formula  symmetry  theory  ΔE_f [eV atom⁻¹]
Ba3NiO4  R-3c  DFT-PBEsol  -2.23